{"compound": "ordered In₀.₈Al₀.₂P₀.₆Sb₀.₂As₀.₂", "space_group": "Cm", "system": "P1 site ordering, fraction of unlike pairs = 67%", "method": "PET-MAD-S 1.6 (machine-learned potential)", "energy difference ΔE with respect to the Cm ordered configuration [meV per atom]": 4.696}
{"compound": "As1 Sc4 Se3 Te1", "space_group": "P1", "system": "P1 configuration", "method": "HSE06", "remark": "doubtful: it includes the strain energy of another functional's geometry", "energy difference ΔE with respect to the Cm ordered configuration [meV per atom]": -6.076}